First-principles data

At the r2SCAN meta-GGA level, monoclinic WNiPt₃ in No. 15 shows a bare Drude plasma energy of 3.37 eV, a minimum principal-axis bare plasma energy ħω_p,min of 2.71 eV, a fraction of incident sunlight absorbed by an opaque specimen of 36 %, a luminous transmittance T_lum for a 10 nm thin film of 10 %, a bandwidth of hyperbolic dispersion of 0.00 eV and a mean imaginary part of the interband dielectric function from 800 to 2500 nm of 51.

At the r2SCAN meta-GGA level, tetragonal CaMn₂C₂ in No. 139 shows a bare Drude plasma energy of 3.51 eV, a minimum principal-axis bare plasma energy ħω_p,min of 1.24 eV, an energy of the lowest plasmon mode of 7.79 eV, a fraction of incident sunlight absorbed by an opaque specimen of 56 %, a luminous transmittance T_lum for a 10 nm thin film of 43 % and a bandwidth of hyperbolic dispersion of 0.00 eV.